We ran r2SCAN meta-GGA on Ti3O (space group Pmma) and found that its compression modulus is 153 GPa. When YTi6S13Cl (0001) (space group R3) is calculated with r2SCAN+rVV10, the surface energy is 0.1 J/m2. We ran HSE06 hybrid DFT on Ca10As2S7 (space group P21/c) and found that its calculated Eg (direct) is 1.86 eV and its calculated band gap including spin-orbit coupling is 1.85 eV. When Ti10O13 (space group C2/m) is calculated with r2SCAN+U, the modulus of rigidity (G) is 88 GPa and the Young's modulus is 223 GPa. We ran r2SCAN meta-GGA on Ac4Sc3O10 (space group P21/c) (remark: the magnetic order is undecided) and found that its magnetic moment is 0.1 Bohr magnetons per atom. When Fe3B2 (211) (space group P4/mbm) is calculated with r2SCAN meta-GGA, the surface energy is 2.7 J/m2. When La2CdAs2P2 (space group P21) (elements: metals) is calculated with r2SCAN meta-GGA, the formation energy E_f of the most favorable swap defect between two different elements is 2.32 eV. We ran r2SCAN meta-GGA on NbNiB (131) (space group Cmcm) (no spin) and found that its surface energy is 2.9 J/m2. When Zr6As5N2H2 (space group R-3m) is calculated with r2SCAN+D4, the magnetic moment is 0.0 Bohr magnetons per atom. We ran r2SCAN meta-GGA on K2TaWO6 (space group Fm-3m) and found that its magnetic moment is 0.0 Bohr magnetons per atom. We ran r2SCAN meta-GGA on the (100) surface of LuHf2Pt3SnGeBi (space group C2221) (remark: may be polar) and found that its surface energy is 1.7 J/m2. When Sc2HfN3 (10-12) (space group P-3m1) is calculated with r2SCAN meta-GGA (remark: on (10−12), N next to Hf, H to N), the DFT-r2SCAN energy of side-by-side NH3 dissociation products is -0.29 eV. We ran r2SCAN+rVV10 on HgCdSeS (space group I212121) and found that its average volume per atom is 27 Å^3/atom. We ran HSE06 hybrid DFT on Sc3O4F (space group Cmc21) and found that its calculated Eg (direct) is 6.56 eV. We ran HSE06 hybrid DFT on Zn7Ge(SH)8Cl8 (space group P1) and found that its calculated band gap is 4.4 eV. When ZrRhSi (space group Pnma) is calculated with r2SCAN meta-GGA, the calculated density is 7.69 g/cm³, the energy relative to the most stable decomposition products is -81 meV per atom, the E_coh is 6.41 eV atom⁻¹ and the electronic DOS g(EF) is 0.61 per eV per atom.